Simulation summary

Within r2SCAN meta-GGA, SiTi8(100) surface (No. 139) (8.6 Å film) is found to have a mean distance to the nearest neighbour of 2.666 Å, a distance between the film's outermost nuclei of 7.096 Å and a shortest distance between two atoms of 2.375 Å.

CrF8Sc2(110) surface (No. 12) (15.3 Å film) was studied in N12, where its ionization energy equals 5.50 eV.

Within r2SCAN+rVV10, substitutional iron on the nickel site (site 1 of 2) in trilayer nickelate La4Ni3O8 (1 in 6) is found to have a density of states within about 0.4 eV of the Fermi level of 0.103 states/eV per atom, a spin polarisation near the Fermi level of 12.19 %, a net spin moment of the cell of 7.962 μB and a largest spin moment on one atom of 3.328 μB.

IrO6Sc2(001) surface (No. 136) (14.0 Å film) was studied in HSE06 hybrid DFT, where its density of states within about 0.2 eV of the Fermi level equals 0.284 states/eV per atom.

Al3Fe4Si(110) surface (No. 123) (4.0 Å film) was studied in HSE06 hybrid DFT (remark: doubtful), where its work function equals 4.53 eV.

Within r2SCAN meta-GGA, substitutional arsenic on the oxygen site in monteponite (CdO) (3.7% As) is found to have a density of states within about 0.4 eV of the Fermi level of 0.125 states/eV per atom.

As substituting for P (site 1 of 2) in Al3P2Sb (P3m1) (1 in 18) was studied in revTPSS, where its computed widest gap near the Fermi level equals 0.319 eV and its computed gap between filled and empty levels equals 0.319 eV.

W2SO5 (P4mm) was studied in DFT (PBEsol), where its energy of formation equals -1.79 eV/atom.

Mg4SrZn (No. 51) was studied in r2SCAN meta-GGA, where its density of states within about 0.4 eV of the Fermi level equals 0.462 states/eV per atom.

CGeSi2(110) surface (No. 42) (13.0 Å film) was studied in HSE06 hybrid DFT, where its computed smallest direct gap equals 0.814 eV.

Within SOGGA, CaCu4Zn2(101) surface (No. 139) (3.9 Å film) (remark: doubtful: it includes the strain energy of another functional's geometry) is found to have a surface energy of 1.53 J/m2.

Mo substituting for Pd in B2 PdAl (Pm-3m) (1 in 16) was studied in DFT-LDA, where its density of states within about 0.4 eV of the Fermi level equals 0.360 states/eV per atom.

Within DFT (PBEsol), the (110) surface of SrMg2Au (Cmcm) (4.1 Å film) is found to have a surface energy of 0.74 J/m2.

A neutral germanium vacancy in GeScZn2 (No. 123) (32-atom cell, from the pure elements) was studied in SevenNet-0 (machine-learned potential), where its defect formation energy equals 1.39 eV.

Within DFT-LDA, Ag6AuIn2 (No. 12) is found to have a density of states within about 0.4 eV of the Fermi level of 0.269 states/eV per atom.

Within optPBE-vdW, a neutral interstitial carbon atom in Ca2Ge3NiPt4 (No. 115) (30-atom cell) is found to have a density of states within about 0.4 eV of the Fermi level of 0.556 states/eV per atom.

A neutral Sr vacancy in Sr2Pd4GeBi3 (P-4m2) (30-atom cell, from the pure elements) was studied in DFT (PBEsol), where its defect formation energy equals 3.37 eV.

Within DFT (PBEsol), neutral tellurium on the yttrium site in Te2Y (No. 129) (24-atom cell, Y-rich) (remark: doubtful: the cell's symmetry or starting geometry may have kept it from a lower structure) is found to have a defect formation energy of 6.43 eV.

Substitutional tungsten on the zirconium site in InSSeZr (No. 160) (1 in 7) was studied in HSE06 hybrid DFT (remark: doubtful: the cells may differ in a second way, such as a distortion that only some of them made, so their differences needn't come from the stated change), where its density of states within about 0.4 eV of the Fermi level equals 0.254 states/eV per atom.

A neutral strontium vacancy (site 1 of 2) in N3Sr3V (No. 63) (28-atom cell) was studied in HSE06 hybrid DFT, where its computed gap between filled and empty levels equals 0.718 eV, its net spin moment of the cell equals 2 μB and its largest spin moment on one atom equals 0.557 μB.

Within DFT (PBEsol), the (0001) surface of Y4Ir2Pd (R-3m) (15.6 Å film) is found to have a density of states within about 0.2 eV of the Fermi level of 0.579 states/eV per atom.

Within HISS, Ir2RuSi2Ta (No. 107) is found to have a computed band gap of 0.00 eV.

AsGaIn2P2(010) surface (No. 8) (8.2 Å film) was studied in DFT-LDA, where its ionization energy equals 5.17 eV.

Within r2SCAN meta-GGA, Pd2Y3Zn (No. 164) is found to have a density of states within about 0.4 eV of the Fermi level of 0.614 states/eV per atom.